At the HSE06 on r2SCAN geometries level, a Ga atom (bonded to 5 O at 1.82 to 2.09 Å) in melt-quenched amorphous InGaZnO₄ (quench rate 270 K/ps) (sample 2, generated by quenching, no defect introduced) (remark: such values missed their lab check; a learned potential made the glass) shows a gallium-71 quadrupolar coupling C_Q of -11.2 MHz.
At the HSE06 on r2SCAN geometries level, a Ga atom (bonded to 5 O; 3.92 Å from the defect) at interstitial H (charge -1; as H on metal; nearest metals Ga at 1.5 Å, Ga at 2.7 Å, Ga at 2.9 Å, Ga at 3.1 Å and Ga at 3.4 Å) in a-Ga₂O₃ (remark: such values missed their lab check; a learned potential made the glass; usually not the lowest form at this charge) shows a gallium-71 quadrupolar coupling C_Q of -10.6 MHz.